First-principles data

HSE06 on r2SCAN+rVV10 geometries predicts that 2H-MoS2 (space group P63/mmc) with Si replacing 2.08% of the S atoms (7.7×10²⁰ cm⁻³) (periodically doped bulk layered solid, neutral dopants, cell held at the pristine r2SCAN+rVV10 size and shape, no spin-orbit interaction) (remark: not checked against measurements; the valence band edge is ill-defined) has a theoretical mean energy of the impurity band in the gap (above the valence band edge) of 0.52 eV, a theoretical bottom of the impurity band in the gap (above the valence band edge) of 0.48 eV, a theoretical top of the impurity band in the gap (above the valence band edge) of 0.67 eV, a filling of the impurity band in the gap of 0.0 %, a share on Si of the impurity band in the gap of 24 % and a share on Si's neighbors of the impurity band in the gap of 24 %.